DFT results

crystal; symmetry; system; method; remark; mean electron effective mass [m_e]
SiGeC4N8; P-43m, #215; -; LDA; -; 1.07
Mg7CdS4Te2Se2; Pm, #6; -; PBEsol; -; 0.21
Al6Ga2P7Sb; Cm; -; PBE+D3(BJ); doubtful; 0.40
Ba3SrSn4O12; Pmm2, #25; -; AM05; -; 0.27
Sc2AlInN4; Pmm2, #25; -; LDA; -; 0.55
BaSrZrTiO6; Pmmm, #47; -; rSCAN; -; 0.64
K4Se3S3; P1, #1; -; PBE; -; 0.49
Ga2TeSe; R3m, #160; free-standing 2D crystal, layer count 1; PBE+D3(BJ); -; 0.15